{"formula": "amorphous In-Zn oxide (In:Zn = 1:5)", "case": "Zn atom (neighbours O at 1.92, 1.95, 1.97 and 2.13 Å; nearest metal Zn at 2.94 Å; 2.45 Å from the defect) at interstitial H (charge +1; as a hydroxyl; nearest metals Zn at 2.4 Å, Zn at 2.4 Å, Zn at 2.5 Å, Zn at 2.8 Å and Zn at 2.8 Å)", "xc": "HSE06 ΔSCF on r2SCAN geometries", "remark": "not checked against measurements; a learned potential made the glass; without the cell's charged background, about 0.2 eV higher per unit of positive charge", "Zn 2p core-level shift (CLS) from the mean Zn binding energy in the pristine film [eV]": -0.11}
{"formula": "reaction Al(dmap)(CH3)2* → Al(dmap)(CH3)* + CH3* on Al/Cu-terminated θ-CuAl2(101)", "case": "dmap: 1-dimethylamino-2-propoxide", "xc": "harmonic transition-state theory on RPBE//rev-vdW-DF2", "remark": "the surface itself rearranges", "log₁₀ of the forward rate constant k_f (s⁻¹) at 200 °C": 4.7, "log₁₀ of the forward rate constant k_f (s⁻¹) at 300 °C": 5.9, "log₁₀ of the forward rate constant k_f (s⁻¹) at 400 °C": 6.7, "log10 k_b (s⁻¹ per site, unit coverages) at 300 °C": 3.1, "log10 of the reaction probability per gas-surface collision at 300 °C": -11.1}
{"formula": "a Ge vacancy near the interface of GeO2 on Ge(001)", "case": "0.1 Å into the amorphous GeO2 from interface 2, at a site bonded to 1 Ge + 3 O", "xc": "r2SCAN meta-GGA", "remark": "one site in one model; a metastable level in HSE06; the defect moves or rebonds away from this site; the same calculation in HSE06 missed its lab check", "(-1/-2) charge transition level above the Ge VBM [eV]": 0.24}
{"formula": "bare (100)-oriented TiN surface", "case": "one impact of a neutral 15 eV Ar atom, incident along the normal, aimed at a point 0.1 Å from the highest atom, which is N, on a line that passes 0.10 Å from N at the top and 0.10 Å from Ti 2.2 Å below the top, slab at 0 K, depths below the host's highest atom, negative above it", "xc": "r2SCAN molecular dynamics", "remark": "one trajectory, not a mean", "projectile depth d(t = 1.3 fs) [angstrom]": -3.59, "projectile depth d(t = 8.9 fs) [angstrom]": -2.94, "projectile depth d(t = 16.7 fs) [angstrom]": -2.29, "projectile depth d(t = 25.2 fs) [angstrom]": -1.65, "projectile depth d(t = 44.6 fs) [angstrom]": -1.02, "projectile depth d(t = 47.2 fs) [angstrom]": -1.03}
{"formula": "amorphous indium-gallium oxide (1:1 In:Ga)", "case": "In atom (bonded to 6 O; 3.06 Å from the defect) at interstitial H (charge -1; as a hydroxyl; nearest metals Ga at 2.6 Å, In at 2.7 Å, In at 2.9 Å, In at 2.9 Å and Ga at 2.9 Å)", "xc": "HSE06 on r2SCAN geometries", "remark": "such values missed their lab check, which had only other elements; a learned potential made the glass; metals trap two of the electrons, and in HSE06 such forms are almost never as stable as charge +1", "nuclear quadrupole interaction constant C_Q(¹¹⁵In) [MHz]": -167}
{"formula": "amorphous In-Ga-Zn oxide (In:Ga:Zn = 1:1:2)", "case": "O atom (bonded to 1 In, 1 Ga and 1 Zn; 2.93 Å from the defect) at an O vacancy with one H 2.4 Å away (charge -1; as H on metal; the missing O was bonded to 1 In, 1 Ga and 2 Zn; the metals nearest to the vacant site are Zn at 1.5 Å, Zn at 1.6 Å, In at 2.0 Å, Ga at 3.0 Å and Ga at 3.6 Å)", "xc": "LAK on r2SCAN geometries", "remark": "such values missed their lab check; a learned potential made the glass; it may ionize in a larger cell; metals trap two of the electrons, and in HSE06 such forms are almost never as stable as charge +1; includes a lasting rearrangement of the glass", "electric quadrupole coupling constant C_Q of the O-17 nucleus [MHz]": 3.86}
{"formula": "O interstitial in low-density amorphous InGaZnO4 (5.53 g/cm³)", "case": "at a site where it rests at charge 0 as a peroxide ion, with O bonded to Zn at 1.89 Å, In at 2.10 Å, and O bonded to Ga at 1.88 Å, Zn at 2.13 Å", "xc": "HSE06 hybrid DFT", "remark": "a learned potential made the glass; not checked against measurements, and a related check on crystals missed; the RPA puts such levels lower in energy; one site in one model", "trap depth E_c − E_t (0/2-) [eV]": 1.08}
{"formula": "wurtzite AlN", "sg": "P63mc, hexagonal", "case": "Zn–Li defect pair (Zn_Al–Li_Al), charge 0, spin 3/2, about Cs symmetry, nucleus: Al with 4 N at 1.87 to 1.89 Å, 1.89 Å from the atom with the most spin, mean of 2 alike, the lower in isotropic coupling's size of 2 such", "xc": "r2SCAN on HSE06 geometries", "quadrupole coupling constant C_Q(²⁷Al) [MHz]": 3.55, "Voronoi spin population of the atom [electrons]": -0.004}
{"formula": "Si(100)-(2×1), with one H on each dimer atom", "case": "band of the C-C stretch of CH bonded to two C and Ru (mixed with the bend of CH bonded to two C and Ru; C-C stretch of CH2 bonded to two C; the highest in wavenumber of 3 such; one mode per cell) at the reacting site after the step Si-H* + Ru(EtCp)(dmpd) → Si-Ru(EtCp)* + Hdmpd (dmpd = 2,4-dimethylpentadienyl), 1.2 nm² cell", "xc": "rev-vdW-DF2", "remark": "the product may have lower forms", "average interatomic distance in the bonds that stretch [angstrom]": 1.434}
{"formula": "Pbcn-phase Hf0.75Zr0.25O2 with Sc substituting 12.5% of the cations, compensated by O vacancies at 3.12% of O sites", "case": "stress-free, one quasi-random Hf21Zr7Sc4O62 cell", "xc": "r2SCAN meta-GGA", "remark": "not checked against measurements", "ΔE vs. Pca2_1 [meV per formula unit]": 59.2}
{"formula": "Ruddlesden-Popper Sr4Hf3O10", "case": "(001) film at 0% biaxial strain, space group P21/c, the ideal Ruddlesden-Popper cell's axes a ≤ b", "xc": "DFT-LDA", "remark": "the same calculation in PBEsol on the r2SCAN+rVV10 structure missed its lab check; the Ruddlesden-Popper cell can't hold tilts that may lower it", "optical relative permittivity parallel to a": 4.30, "ε_∞ (E ∥ b)": 4.30, "electronic (ion-clamped) permittivity along c": 4.27}
{"formula": "interstitial H in amorphous In-Ga-Zn oxide (In:Ga:Zn = 4:2:3)", "case": "168-atom sample no. 1", "xc": "r2SCAN + transition-state theory", "remark": "a learned potential made the glass; the activation energy is too high, to judge by measurements", "log10 of the pre-exponential factor of the diffusion coefficient in cm²/s, q = +1, from 100 to 400 °C": -1.0}